First-principles data

[DFT (r2SCAN)] Y3InGa2N6 (Cm, monoclinic): crystal density = 6.575 g/cm3, nearest-neighbor distance averaged over all atoms = 2.198 angstrom, lattice constant a = 16.79 angstrom, lattice constant b = 3.279 angstrom, lattice parameter c = 5.835 angstrom, lattice parameter β (conventional cell) = 107.9 degrees
[DFT (r2SCAN)] SiGe (P1, triclinic): crystal density = 4.315 g/cm3, nearest-neighbor distance averaged over all atoms = 2.390 angstrom, lattice constant a = 5.776 angstrom, lattice constant b = 5.890 angstrom, lattice parameter c = 5.891 angstrom, mean separation ⟨d⟩ between germanium and its 4 closest neighbors = 2.443 angstrom
[DFT (PBE)] AuGaGeTeSe3 (P1): crystal density = 6.070 g/cm3, nearest-neighbor distance averaged over all atoms = 2.497 angstrom, lattice constant a = 5.806 angstrom, lattice constant b = 5.954 angstrom, lattice parameter c = 6.814 angstrom, mean separation ⟨d⟩ between selenium and its 3 closest neighbors = 2.521 angstrom
[DFT (PBEsol)] BaPbTi2O6 (R3m, rhombohedral): crystal density = 7.121 g/cm3, nearest-neighbor distance averaged over all atoms = 2.029 angstrom, lattice constant a = 5.599 angstrom, lattice parameter c = 13.82 angstrom, mean separation ⟨d⟩ between barium and its 12 closest neighbors = 2.809 angstrom, mean separation ⟨d⟩ between lead and its 12 closest neighbors = 2.816 angstrom
[DFT (PBE)] NaLiTaNbO6 (C2, monoclinic): crystal density = 4.976 g/cm3, nearest-neighbor distance averaged over all atoms = 2.006 angstrom, lattice constant a = 5.175 angstrom, lattice constant b = 9.747 angstrom, lattice parameter c = 5.358 angstrom, lattice parameter β (conventional cell) = 99.13 degrees
[DFT (r2SCAN)] Al3GaAs3Sb (Pm, monoclinic): crystal density = 4.236 g/cm3, nearest-neighbor distance averaged over all atoms = 2.484 angstrom, lattice constant a = 5.785 angstrom, lattice constant b = 4.103 angstrom, lattice parameter c = 8.212 angstrom, lattice parameter β (conventional cell) = 90.07 degrees
[DFT (PBE)] Al3BSb4 (P-43m): crystal density = 4.458 g/cm3, nearest-neighbor distance averaged over all atoms = 2.489 angstrom, lattice constant a = 5.996 angstrom, mean separation ⟨d⟩ between boron and its 4 closest neighbors = 2.376 angstrom, mean separation ⟨d⟩ between aluminum and its 4 closest neighbors = 2.678 angstrom
[DFT (PBE)] CsKTaCl6 (I-4m2, tetragonal): crystal density = 3.365 g/cm3, nearest-neighbor distance averaged over all atoms = 2.699 angstrom, mean separation ⟨d⟩ between cesium and its 12 closest neighbors = 3.672 angstrom, mean separation ⟨d⟩ between potassium and its 12 closest neighbors = 3.672 angstrom